{"compound": "monoclinic KNdSiS₄", "space_group": "P2₁", "method": "r²SCAN+rVV10", "remark": "4f levels left out", "calculated E_g [eV]": 3.0}